Calculated properties

optB86b-vdW gives thallium at the indium position (Tl_In) (site 1 of 2) in Al2GaIn3Sb6 (No. 3) (1 of 6 replaced) a calculated gap between the highest occupied and lowest unoccupied levels of 0.000 eV.